First-principles data

cleavage of the Hf–O bond of the hafnium silicate cluster model Hf(OSiH3)2(OH)-OSiH3 by OH⁻ in water, reactants plus 3 explicit H2O, etchant conc. 1 M, hydrolysis route / PBE0-D3(BJ)/SMD//B3LYP-D4 (remark: this method missed its lab check; the metal has fewer neighbors than in many solids, so may react far more easily than its film; the metal may hold too few waters; ωB97M-V's barriers on metals are below measured ones; forms with a further bridge, which can be much lower, were left out) / Gibbs energy barrier at 25 °C (largest rise from the reactants or any minimum reached first): 54.7 kJ/mol / log10 of the Eyring rate per bond in s⁻¹ (25 °C, 1 mol/L of etchant): 3.2